First-principles data

## α-quartz silica, C-vacancy pair (C(O)–V(O)), total magnetization (μB): 1 for q = +1, 2 for q = 0
HISS results
remark: the spin is unsure; a lower electronic state was found; the carrier changes its orbital on the way; such barriers missed their lab check, and real ones can be far lower
Marcus barrier for electron capture in charge state +1: 0.30 eV
Marcus barrier for valence-band hole capture by the 0 charge state: 0.28 eV

## MgO (magnesium oxide), H interstitial, total magnetization (μB): 0 for q = +1, 1 for q = 0
HISS results
remark: one charge is never the lowest (negative U); other motions may carry the capture; one vibration describes it poorly; from an extrapolated curve; such barriers missed their lab check, and real ones can be far lower
Marcus barrier for valence-band hole capture by the 0 charge state: 0.39 eV

## alpha-quartz germanium dioxide in P3₁21, Ge vacancy, total magnetic moment 0 μB for q = -2 and 1 μB for q = -3, metastable configuration at q = -2
HSE06 results
remark: a lower electronic state was found; one charge is never the lowest (negative U); an unsure charge correction; one vibration describes it poorly; from an extrapolated curve; such barriers missed their lab check, and real ones can be far lower
Marcus barrier for electron capture in charge state -2: 0.69 eV
Marcus barrier for valence-band hole capture by the -3 charge state: 0.05 eV

## GaAs (gallium arsenide), W interstitial, total magnetization (μB): 2 for q = +2, 1 for q = +1
HISS results
remark: such barriers missed their lab check, and real ones can be far lower
Marcus barrier for electron capture in charge state +2: 1.02 eV
Marcus barrier for valence-band hole capture by the +1 charge state: 0.30 eV

## 3C-silicon carbide in F4̄3m, B substitutional on Si, total magnetization (μB): 1 for q = 0, 0 for q = -1
DD-r2SCAN results
remark: from an extrapolated curve; such barriers missed their lab check, and real ones can be far lower
Marcus barrier for electron capture in charge state 0: 0.25 eV
classical hole trapping barrier from configuration-coordinate potential energy curves, defect charge -1 before capture: 0.01 eV
Marcus barrier for valence-band hole capture by the -1 charge state: 0.03 eV

## monoclinic gallium oxide, Sb substitutional on Ga, gallium site having 6 oxygen neighbours, mean distance 2.00 Å, excess of spin-up over spin-down worth 0 μB at charge +2 and 1 μB at charge +1
HISS results
remark: one charge is never the lowest (negative U); the host also self-traps holes; from an extrapolated curve; such barriers missed their lab check, and real ones can be far lower
Marcus barrier for valence-band hole capture by the +1 charge state: 1.63 eV

## wurtzite AlN in P63mc, Ir on Al's site, net spin 2 μB at charge -2 and 1 μB at charge -3, in a metastable form at charge -3
DD-r2SCAN results
remark: the carrier changes its orbital on the way; such barriers missed their lab check, and real ones can be far lower
Marcus barrier for electron capture in charge state -2: 0.00 eV

## ZnSe (zinc selenide), As substitutional on Se, total magnetization (μB): 1 for q = 0, 0 for q = -1
r2SCAN results
remark: from an extrapolated curve; such barriers missed their lab check, and real ones can be far lower
Marcus barrier for electron capture in charge state 0: 2.39 eV
classical hole trapping barrier from configuration-coordinate potential energy curves, defect charge -1 before capture: 0.03 eV
Marcus barrier for valence-band hole capture by the -1 charge state: 0.01 eV